compound; symmetry; theory; a [Å]; lattice parameter c [Å]; volumetric mass density [g/cm3]; average nearest-neighbor distance [Å]; average V nearest-neighbor distance [Å]
tetragonal ordered W₀.₅Mo₀.₅VO₅; P4̄; PBEsol; 6.617; 4.392; 4.678; 1.731; 1.607